Calculated properties

r²SCAN run on BrCa₄IP₂ [P2/m] (remark: doubtful) finished: electron effective mass = 0.47 m_e
SG4 run on Ca₂O₄Pt [Cmmm] finished: electron effective mass = 1.33 m_e
AM05 run on SSe₂Sn₅Te₂ [R3m] (remark: doubtful: the gap is so narrow that the bands may be inverted) finished: electron effective mass = 0.12 m_e
GGA-PBEsol run on AsCu₂LiS₄ [I4̄2m] (remark: doubtful) finished: electron effective mass = 0.18 m_e